Simulation summary

| crystal | symmetry | functional | remark | result |
|---|---|---|---|---|
| TaNiAl2 | #119 | DFT-PBE | doubtful: it includes the strain energy of another functional's geometry | ΔE_f -0.21 eV/atom |
| VW2MoSi8 | #10 | DFT-r2SCAN | - | d_min(V–first shell) 2.559 Å; maximum first-shell bond length around vanadium 2.589 Å |
| CsRbMnH6 | F-43m | DFT-PBE | - | lowest zone-center optical phonon frequency (negative if imaginary) 60.62 cm^-1 |
| V4Co2B | #227 | DFT-PBE | - | cell volume per atom 11.8 Å^3/atom |